Simulation summary

orthorhombic aluminium(II) oxide (Imm2), -2% biaxial strain in the (010) plane by r²SCAN -> volume 14 Å³/atom
tetragonal Ca₂LaInSi (I4mm), -1% biaxial strain in the (001) plane by PET-MAD-S 1.6 (machine-learned potential) -> volume 28 Å³/atom